Simulation summary

crystal  space group  case  theory  remark  result
Rb2PdBrCl2I  Amm2  -  DFT-HSE06  -  volume 37.4 Å³/atom
K2CuAuC4  P4/mmm  -  DFT-r2SCAN  -  formation energy 0.12 eV/atom
Co3Pt2  P-3m1  (0001) biaxial strain, ε∥ = +1.5%, ε⊥ = 0  DFT-PBEsol  doubtful  density of states within about 0.2 eV of the Fermi level 1.029 states/eV per atom; spin polarisation near the Fermi level -38.68 %; energy relative to the unstrained cell 10.66 meV/atom
Ti4CN3  Cmmm  -  revTPSS  -  computed band gap 0.00 eV
Ti2Co3Ge  P63/mmc  constrained to the Hf2Co3Ge lattice  HISS  -  density of states within about 0.4 eV of the Fermi level 0.580 states/eV per atom
WZnGa2  I-4m2  -  DFT-r2SCAN  -  Poisson's ratio (Hill average) 0.237; longitudinal speed of sound in a polycrystal 5.268 km/s; transverse speed of sound in a polycrystal 3.093 km/s; elastic Debye temperature 416.9 K
Cu4CdAl  C2/m  constrained to the Cu4ZnAl lattice  PBEsol+D3(BJ)  -  density of states within about 0.2 eV of the Fermi level 0.264 states/eV per atom
Ir6SnGe  P42/mcm  -  vdW-DF-C09  doubtful: it includes the strain energy of another functional's geometry  energy relative to the I-42m order 14.07 meV/atom
SnZnSSe  P3m1  +2% biaxial strain in the (0001) plane  rev-vdW-DF2  -  volume 26.6 Å³/atom
LaAu2Si2  P4/nmm  -  DFT-HSE06  -  density of states within about 0.2 eV of the Fermi level 0.234 states/eV per atom
CHN  I4mm  P = 4 GPa  optB88-vdW  -  volume 10.1 Å³/atom
CaLa3Rh2Si2  P1  -  SevenNet-l3i5 (machine-learned potential)  -  volume 25.0 Å³/atom
BeHgZn2S3Se  Cm  -  PET-OMat-S (machine-learned potential)  -  lowest optical phonon at the zone centre (negative if imaginary) 32.88 cm⁻¹
Rh5Ni2  I4/mmm  P = 2 GPa  DFT-r2SCAN  -  computed band gap 0.00 eV
Tl2MnSiS4  I-42m  -  DFT-r2SCAN  -  formation energy -0.80 eV/atom
Pb3ZnSe2Te2  Pmm2  -  DFT-PBEsol  -  lowest optical phonon at the zone centre (negative if imaginary) 26.10 cm⁻¹